Calculated properties

SrTeS3 [Pnma] by r²SCAN+rVV10 -> principal component of the electric field gradient at the strontium site -3.54 ×10²¹ V/m², Sr-site field-gradient asymmetry parameter 0.22, Sr quadrupolar coupling constant C_Q (absolute value) 26.1 MHz, Sr NQR frequency ν_NQR (highest line) 4.33 MHz, principal component of the electric field gradient at the tellurium site -34.5 ×10²¹ V/m², Te-site field-gradient asymmetry parameter 0.11
ordered YAgTe1.5Se0.5 [Cm] by r²SCAN+rVV10 shifted to the HSE06 gap -> static refractive index n(0) 3.01, high-frequency dielectric constant 9.06, refractive index at 589 nm 3.62, long-wavelength Δn 0.098, Δn(589 nm) 0.105, optical absorption edge at 1 μm⁻¹ (direct transitions only) 1.89 eV